Relaxed structures from a DFT study of the P vacancy at the P core of the 90° Shockley partial in InP (F-43m)

They can include metastable forms and reference structures, such as a clean host or a free molecule. Learned potentials proposed many of the starting structures, and made any amorphous part.

The defect in the dipole's cell (In288P287, net moment 1 μB), relaxed in r2SCAN:
575
Lattice="20.4103 -20.5032 0.021 22.9027 20.5032 -0.0398 0 0 16.707" pbc="T T T"
P 21.223 -17.521 0.034
In 23.616 -16.657 0.026
P 16.275 -14.097 0.037
P 23.511 -14.098 0.011
In 18.692 -13.24 0.025
P 11.417 -10.689 0.038
P 18.672 -10.677 0.014
In 13.839 -9.813 0.013
In 8.95 -6.385 0.029
P 8.853 -3.824 0.029
In 3.956 -2.988 0.026
In 39.98 -2.974 0.041
In 33.042 -2.649 0
P 39.571 -0.43 0.049
In 1.103 0.426 0.03
In 39.285 3.844 0.015
P 31.901 6.304 0.047
P 24.602 6.418 -0.016
P 17.434 6.458 -0.011
In 34.313 7.224 0.012
In 19.829 7.298 -0.019
In 27.028 7.252 -0.006
P 19.832 9.848 -0.006
P 27.054 9.816 -0.003
In 15.026 10.676 0.012
In 22.231 10.702 -0.012
In 29.478 10.659 0.017
P 29.441 13.228 0
P 22.172 13.259 -0.006
In 17.344 14.108 0.022
In 24.578 14.103 -0.008
P 24.446 16.661 -0.013
P 37.607 -3.843 0.084
P 3.54 -0.445 0.078
In 8.182 0.418 0.054
In 37.094 0.397 0.086
P 36.871 2.959 0.055
In 31.903 3.709 0.079
P 14.969 13.225 0.055
In 14.558 0.606 0.178
In 12.037 0.606 1.485
P 12.749 -3.728 1.94
P 30.431 -0.526 1.936
P 31.827 -7.326 2.047
In 12.669 -6.313 2.041
P 27.28 -3.847 2.037
In 29.697 -3.019 2.019
P 22.99 -0.422 2.037
In 25.456 0.433 1.96
P 11.428 3.049 2.014
P 25.725 2.987 2.04
In 28.189 3.803 2.046
In 6.756 3.902 2.041
In 13.789 3.961 2.043
In 9.066 7.299 2.021
P 17.629 -17.499 2.134
In 20.035 -16.645 2.124
P 19.916 -14.089 2.109
P 27.087 -14.056 2.068
In 15.043 -13.256 2.128
In 22.32 -13.235 2.098
P 15.042 -10.677 2.11
P 22.289 -10.676 2.087
P 29.451 -10.664 2.058
In 31.859 -9.863 2.06
In 10.216 -9.785 2.13
In 17.468 -9.817 2.105
In 24.689 -9.811 2.079
P 24.733 -7.255 2.068
P 10.23 -7.193 2.115
P 17.522 -7.249 2.102
In 19.95 -6.397 2.086
In 27.136 -6.404 2.055
In 34.151 -6.34 2.113
P 5.218 -3.827 2.124
P 20.111 -3.835 2.085
In 22.542 -2.96 2.058
In 15.276 -2.939 2.057
P 15.884 -0.441 2.112
In 4.775 0.431 2.149
In 18.271 0.443 2.086
In 40.831 0.45 2.083
P 4.397 2.977 2.089
P 18.503 2.996 2.067
In 35.596 3.754 2.143
In 20.902 3.866 2.063
P 35.525 6.342 2.104
P 21.002 6.422 2.069
P 28.253 6.374 2.073
P 13.84 6.491 2.067
In 30.697 7.196 2.135
In 16.242 7.295 2.075
In 23.407 7.284 2.071
P 16.234 9.84 2.088
P 23.433 9.843 2.078
P 30.712 9.788 2.104
In 18.626 10.692 2.079
In 25.847 10.692 2.083
P 18.565 13.243 2.087
P 25.807 13.255 2.083
In 20.954 14.103 2.083
In 28.225 14.112 2.089
P 20.817 16.657 2.079
In 23.207 17.513 2.073
P 22.837 20.062 2.074
P 34.004 -3.763 2.161
In 7.64 -2.932 2.154
In 36.377 -2.926 2.154
P 35.716 -0.426 2.163
P 33.139 2.815 2.202
P 7.238 -0.388 2.263
In 32.95 0.26 2.631
P 12.32 -0.428 3.878
In 29.036 0.384 3.902
P 30.648 -4.063 4.124
P 23.718 -3.833 4.139
In 26.134 -2.972 4.114
In 11.632 -2.903 4.097
P 26.589 -0.437 4.066
In 21.807 0.444 4.141
In 37.174 0.447 4.088
P 29.401 2.924 4.143
P 14.926 2.987 4.112
P 22.09 2.996 4.143
In 17.316 3.854 4.147
In 24.515 3.857 4.127
In 10.272 3.958 4.114
P 10.26 6.495 4.111
P 12.636 9.854 4.146
P 21.231 -17.517 4.212
In 23.626 -16.657 4.2
P 16.295 -14.083 4.21
P 23.508 -14.103 4.187
In 18.711 -13.233 4.199
In 25.9 -13.245 4.172
P 11.422 -10.684 4.216
P 18.686 -10.673 4.187
P 25.854 -10.695 4.166
In 28.25 -9.864 4.152
In 13.835 -9.772 4.19
In 21.099 -9.819 4.177
P 21.151 -7.259 4.167
P 28.245 -7.325 4.15
P 13.861 -7.184 4.163
In 30.655 -6.58 4.155
In 16.312 -6.365 4.184
In 23.559 -6.39 4.153
In 9.026 -6.259 4.206
P 16.434 -3.797 4.186
P 37.652 -3.85 4.172
P 9.06 -3.647 4.21
In 3.932 -3 4.204
In 18.906 -2.96 4.163
P 3.542 -0.453 4.196
P 19.363 -0.425 4.208
P 39.633 -0.415 4.152
In 1.128 0.434 4.184
In 14.721 0.421 4.196
P 36.893 2.999 4.219
P 7.886 3.107 4.151
In 39.312 3.861 4.184
P 31.908 6.286 4.233
P 17.405 6.411 4.158
P 24.618 6.42 4.15
In 34.317 7.23 4.193
In 12.656 7.316 4.152
In 19.803 7.269 4.156
In 27.043 7.269 4.154
P 19.819 9.824 4.162
P 27.08 9.84 4.165
In 15.026 10.704 4.154
In 22.218 10.686 4.166
In 29.506 10.709 4.18
P 22.164 13.243 4.168
P 14.969 13.258 4.152
P 29.507 13.296 4.171
In 17.358 14.1 4.163
In 24.568 14.092 4.169
P 24.429 16.648 4.164
In 19.608 17.541 4.154
In 31.906 3.679 4.292
In 32.945 -3.126 4.412
In 8.346 0.592 4.381
P 32.359 -0.666 5.156
In 10.869 0.598 5.681
P 30.255 -0.624 5.909
P 29.448 -10.675 6.245
P 24.712 -7.268 6.248
In 27.115 -6.437 6.24
P 27.209 -3.883 6.226
P 20.115 -3.838 6.238
In 29.607 -3.108 6.194
In 22.545 -2.967 6.223
P 36.211 -0.473 6.235
P 22.987 -0.429 6.216
In 40.854 0.445 6.231
In 25.418 0.453 6.162
P 11.435 3.049 6.177
P 18.485 2.991 6.237
P 25.708 3.002 6.219
In 28.157 3.833 6.202
In 13.826 3.879 6.212
In 20.896 3.853 6.228
P 13.835 6.431 6.22
P 20.998 6.413 6.241
P 28.243 6.397 6.245
In 9.066 7.285 6.214
In 16.224 7.288 6.237
In 23.407 7.27 6.238
P 16.22 9.84 6.239
In 18.621 10.677 6.245
P 18.566 13.229 6.24
P 20.816 16.659 6.243
P 22.877 20.073 6.245
P 17.618 -17.506 6.317
In 20.029 -16.654 6.304
P 19.911 -14.096 6.291
P 27.084 -14.065 6.273
In 15.078 -13.22 6.296
In 22.316 -13.244 6.279
P 15.056 -10.651 6.275
P 22.281 -10.685 6.269
In 31.851 -9.864 6.266
In 10.216 -9.78 6.3
In 17.482 -9.81 6.273
In 24.68 -9.822 6.252
P 31.846 -7.329 6.264
P 10.228 -7.189 6.294
P 17.533 -7.248 6.258
In 34.24 -6.514 6.321
In 19.958 -6.396 6.252
In 12.668 -6.31 6.275
P 5.199 -3.857 6.283
P 12.739 -3.72 6.276
In 36.526 -3.022 6.291
In 7.612 -2.946 6.278
In 15.248 -2.916 6.297
P 7.014 -0.445 6.326
In 4.631 0.429 6.312
In 18.133 0.445 6.288
P 4.385 2.984 6.275
In 35.663 3.847 6.324
In 6.756 3.891 6.269
P 35.565 6.409 6.288
In 30.683 7.227 6.29
P 23.429 9.831 6.251
P 30.707 9.81 6.272
In 25.845 10.676 6.254
P 25.797 13.238 6.255
In 20.954 14.102 6.252
In 28.216 14.088 6.256
In 23.209 17.518 6.252
P 34.209 -3.978 6.415
P 15.665 -0.376 6.409
P 33.248 2.92 6.436
In 33.915 0.455 6.849
P 10.565 -0.449 8.056
In 29.127 0.435 8.122
P 26.638 -0.429 8.213
In 25.894 -13.202 8.349
P 25.871 -10.654 8.343
In 28.274 -9.816 8.33
P 21.134 -7.259 8.347
P 28.301 -7.264 8.329
P 13.893 -7.231 8.339
In 23.544 -6.394 8.335
In 30.703 -6.43 8.341
P 30.786 -3.868 8.317
P 16.485 -3.839 8.341
P 23.693 -3.833 8.32
In 18.933 -2.981 8.332
In 26.103 -2.956 8.3
In 11.27 -2.926 8.272
P 19.372 -0.444 8.323
In 21.788 0.448 8.289
In 37.382 0.403 8.292
P 7.934 2.981 8.334
P 22.078 2.997 8.319
P 29.401 2.974 8.283
P 14.997 3.115 8.326
In 10.291 3.901 8.279
In 17.377 3.921 8.327
In 24.503 3.861 8.309
P 10.253 6.443 8.294
P 24.603 6.418 8.332
P 17.431 6.466 8.328
In 12.655 7.256 8.311
In 19.828 7.297 8.331
In 27.031 7.252 8.34
P 12.646 9.792 8.313
P 19.827 9.849 8.338
P 27.053 9.816 8.349
In 22.229 10.698 8.34
P 22.168 13.256 8.344
In 17.387 14.036 8.345
In 24.577 14.099 8.346
P 24.445 16.657 8.342
P 21.224 -17.522 8.397
In 23.616 -16.657 8.385
P 16.283 -14.089 8.392
P 23.512 -14.099 8.368
In 18.701 -13.237 8.381
P 11.417 -10.673 8.396
P 18.674 -10.674 8.368
In 13.842 -9.805 8.37
In 21.088 -9.82 8.356
In 8.947 -6.385 8.386
In 16.334 -6.397 8.352
P 37.694 -3.923 8.369
P 8.849 -3.824 8.385
In 3.956 -2.993 8.382
P 3.552 -0.449 8.44
P 39.77 -0.449 8.358
In 1.121 0.427 8.405
In 8.173 0.413 8.411
P 36.889 2.938 8.405
In 39.298 3.854 8.375
P 31.889 6.352 8.395
In 34.312 7.244 8.376
In 15.04 10.632 8.353
In 29.479 10.654 8.369
P 15.004 13.173 8.394
P 29.439 13.225 8.354
In 19.638 17.497 8.354
In 14.56 0.604 8.534
In 31.881 3.774 8.455
In 33.194 -3.095 8.57
P 33.95 -0.64 9.253
In 12.043 0.6 9.831
P 35.984 -0.631 10.188
P 12.751 -3.728 10.293
P 30.013 -0.501 10.284
In 25.383 0.448 10.301
P 27.081 -14.067 10.423
P 22.279 -10.686 10.442
P 29.442 -10.685 10.413
In 31.854 -9.906 10.415
In 24.678 -9.822 10.433
P 31.838 -7.375 10.407
P 24.711 -7.268 10.421
In 19.938 -6.405 10.437
In 27.112 -6.422 10.41
In 12.669 -6.313 10.397
P 27.215 -3.866 10.386
P 20.091 -3.842 10.434
In 22.516 -2.966 10.403
In 29.615 -3.044 10.394
In 15.279 -2.937 10.411
P 22.941 -0.425 10.382
In 18.284 0.442 10.438
P 4.393 2.971 10.448
P 11.429 3.042 10.366
P 18.506 2.999 10.416
P 25.712 2.992 10.391
In 28.173 3.815 10.402
In 6.753 3.893 10.396
In 20.907 3.864 10.416
In 13.79 3.953 10.395
P 21 6.423 10.424
P 28.245 6.382 10.428
P 13.841 6.481 10.42
In 9.06 7.281 10.375
In 16.245 7.277 10.428
In 23.408 7.279 10.426
P 16.238 9.819 10.444
P 23.427 9.841 10.434
In 18.63 10.675 10.437
In 25.844 10.687 10.439
P 18.574 13.224 10.449
P 25.8 13.252 10.441
In 20.961 14.091 10.442
In 28.22 14.107 10.445
P 20.829 16.646 10.449
In 23.216 17.507 10.436
P 22.843 20.056 10.449
P 17.62 -17.51 10.5
In 20.029 -16.653 10.486
P 19.908 -14.098 10.468
In 15.023 -13.277 10.48
In 22.313 -13.243 10.454
P 15.032 -10.694 10.464
In 10.214 -9.785 10.492
In 17.458 -9.83 10.458
P 17.512 -7.26 10.454
P 10.229 -7.193 10.472
In 34.221 -6.559 10.53
P 5.212 -3.831 10.484
In 36.51 -3.144 10.474
In 7.635 -2.935 10.511
P 15.897 -0.44 10.464
In 4.768 0.425 10.518
In 40.838 0.444 10.481
In 35.541 3.701 10.478
P 35.505 6.304 10.454
In 30.689 7.199 10.504
P 30.709 9.79 10.464
P 7.232 -0.392 10.623
P 33.026 2.881 10.6
P 34.165 -4.032 10.68
In 32.317 0.414 10.905
P 12.325 -0.429 12.227
In 28.804 0.419 12.327
P 26.422 -0.445 12.443
P 23.5 -14.112 12.543
In 25.893 -13.255 12.526
P 18.667 -10.696 12.541
P 25.843 -10.706 12.519
In 28.24 -9.88 12.505
In 13.827 -9.788 12.545
In 21.08 -9.837 12.531
P 21.128 -7.277 12.52
P 28.23 -7.344 12.497
P 13.858 -7.197 12.517
In 30.643 -6.612 12.496
In 16.307 -6.373 12.54
In 23.533 -6.406 12.506
P 30.619 -4.101 12.453
P 16.432 -3.804 12.542
P 23.666 -3.85 12.491
In 18.903 -2.964 12.522
In 26.07 -2.989 12.466
In 11.634 -2.902 12.451
P 39.521 -0.439 12.487
In 14.727 0.418 12.547
In 21.809 0.439 12.515
In 37.013 0.398 12.492
P 29.35 2.927 12.515
P 14.928 2.985 12.467
P 22.089 2.992 12.501
P 7.886 3.1 12.505
In 17.319 3.849 12.502
In 24.514 3.849 12.492
In 39.261 3.82 12.537
In 10.271 3.948 12.466
P 17.406 6.407 12.519
P 24.616 6.414 12.509
P 10.257 6.483 12.466
In 12.654 7.296 12.507
In 19.802 7.269 12.516
In 27.042 7.262 12.52
P 12.638 9.828 12.503
P 19.814 9.827 12.531
P 27.077 9.835 12.523
In 15.044 10.628 12.543
In 22.215 10.685 12.526
In 29.503 10.707 12.541
P 22.157 13.244 12.538
P 29.505 13.294 12.527
In 17.378 14.058 12.545
In 24.563 14.091 12.53
P 24.42 16.648 12.536
In 19.617 17.529 12.526
P 21.226 -17.525 12.572
In 23.621 -16.664 12.557
P 16.263 -14.12 12.563
In 18.682 -13.259 12.554
P 11.417 -10.709 12.57
In 9.025 -6.26 12.562
P 37.684 -3.896 12.586
P 9.061 -3.648 12.565
In 3.925 -3.002 12.566
P 3.523 -0.456 12.565
P 19.364 -0.429 12.569
In 1.101 0.424 12.572
P 36.824 2.947 12.563
P 31.883 6.28 12.617
In 34.301 7.197 12.554
P 15.012 13.162 12.588
In 32.913 -3.155 12.733
In 8.349 0.587 12.737
In 31.866 3.674 12.742
P 32.207 -0.674 13.284
In 10.872 0.596 14.03
P 30.165 -0.675 14.187
In 29.546 -3.158 14.517
P 11.436 3.047 14.532
P 19.895 -14.111 14.644
P 27.082 -14.068 14.627
In 22.301 -13.256 14.631
P 15.038 -10.69 14.628
P 22.268 -10.698 14.621
P 29.444 -10.681 14.596
In 31.848 -9.874 14.615
In 17.463 -9.831 14.627
In 24.666 -9.835 14.605
P 17.523 -7.265 14.613
P 24.69 -7.284 14.597
P 31.833 -7.343 14.607
P 10.229 -7.197 14.646
In 27.091 -6.457 14.585
In 19.948 -6.407 14.61
In 12.668 -6.315 14.627
P 5.2 -3.856 14.638
P 27.152 -3.908 14.562
P 20.107 -3.847 14.599
P 12.741 -3.724 14.629
In 22.537 -2.975 14.596
In 7.613 -2.946 14.632
P 36.029 -0.508 14.65
P 22.978 -0.437 14.603
In 18.136 0.441 14.648
In 25.407 0.447 14.599
In 40.711 0.417 14.618
P 4.388 2.982 14.628
P 18.485 2.987 14.595
P 25.697 2.995 14.594
In 20.896 3.849 14.587
In 28.146 3.822 14.595
In 6.757 3.889 14.621
In 13.826 3.877 14.566
P 35.527 6.317 14.638
P 13.835 6.428 14.58
P 20.998 6.41 14.599
P 28.24 6.389 14.616
In 9.064 7.281 14.567
In 16.229 7.272 14.609
In 23.406 7.268 14.596
P 16.229 9.82 14.637
P 23.429 9.829 14.608
P 30.704 9.807 14.635
In 18.619 10.687 14.621
In 25.844 10.674 14.61
P 18.558 13.242 14.648
P 25.798 13.237 14.611
In 20.945 14.113 14.623
In 28.215 14.088 14.61
P 20.794 16.673 14.635
In 23.188 17.526 14.621
P 22.782 20.074 14.611
P 17.592 -17.523 14.665
In 20.008 -16.67 14.654
In 15.036 -13.269 14.651
In 10.216 -9.79 14.652
In 34.21 -6.49 14.678
In 36.473 -3.03 14.656
In 15.249 -2.919 14.652
P 7.016 -0.446 14.682
In 4.635 0.428 14.667
In 35.547 3.722 14.693
In 30.679 7.225 14.671
P 34.145 -3.959 14.77
P 15.666 -0.378 14.764
P 33.179 2.669 14.823
In 33.568 -0.008 15.337
P 10.574 -0.448 16.409
In 29.303 0.37 16.52
P 30.773 -3.864 16.612
In 11.273 -2.926 16.624
P 26.744 -0.441 16.597
In 10.294 3.908 16.631
P 10.256 6.45 16.648
In 25.893 -13.201 16.701
P 25.871 -10.653 16.694
In 21.086 -9.821 16.71
In 28.273 -9.812 16.68
P 21.138 -7.259 16.703
P 28.295 -7.261 16.671
P 13.893 -7.238 16.691
In 16.333 -6.4 16.706
In 23.549 -6.393 16.692
In 30.694 -6.414 16.672
P 16.486 -3.842 16.698
P 23.712 -3.832 16.683
In 18.935 -2.984 16.695
In 26.13 -2.956 16.669
P 19.371 -0.447 16.689
In 21.789 0.443 16.671
P 29.418 2.934 16.653
P 7.938 2.986 16.687
P 22.075 2.994 16.68
P 14.994 3.116 16.682
In 17.377 3.915 16.686
In 24.498 3.861 16.679
In 12.656 7.268 16.667
P 12.643 9.806 16.671
